With r²SCAN shifted to the HSE06 gap, we obtain for Nb2CuBa3O9 (C2/m) a direct-transition absorption onset at α = 1 × 10⁴ cm⁻¹ of 3.62 eV, a calculated absorption onset energy minus bandgap of 0.12 eV, a direct-transition absorption onset at α = 10 × 10⁴ cm⁻¹ of 4.52 eV, a direct-transition absorption coefficient α(589 nm) of 0.00 per μm and an ideal PCE at 0.5 μm absorber thickness (direct transitions only) of 0.8 %.
With r2SCAN, we obtain for Sr6Pd2N (P21/c) a dNN(Sr–N) of 2.57 angstrom and a dNN(Sr–Pd) of 3.07 angstrom.